Simulation summary

Compound & Space group & Method & Result & experimental value \\
\hline
tungsten boride W2B & Pbcn & HSE06 & theoretical band gap 0.00 eV & W2B (I4/mcm): band gap 0 eV (a metal, no gap) \\
Y3PAs2 & I4/mmm & r2SCAN & formation energy -1.85 eV per atom & - \\